| formula | symmetry | system | method | remark | result |
|---|---|---|---|---|---|
| orthorhombic NbPd<sub>2</sub> | Immm | (010) face, slab thickness = 11.7 Å | HSE03 | - | WF 4.3 eV |
| monoclinic BaCuBiTe<sub>3</sub> | P2<sub>1</sub>/m | (010) face, slab thickness = 8.8 Å | HSE06 | - | calculated minimum vertical band gap 1.782 eV |
| hexagonal Zr<sub>2</sub>RuGa<sub>3</sub> | P6<sub>3</sub>/mmc | neutral Ru<sub>Zr</sub>, 36-site supercell, all Δμ = 0 relative to the elemental phases | HSE06 | doubtful: it includes the strain energy of another functional's geometry | formation enthalpy 0.3 eV |
| Mg2Cd2ZnTe5 | I-4m2 | In substituting for Cd, 10% In | PBEsol | doubtful: the moment doesn't fit the electron count, so bands are partly filled on this k-mesh | cell spin magnetic moment 0.748 μ_B; largest atomic spin magnetic moment 0.149 μ_B |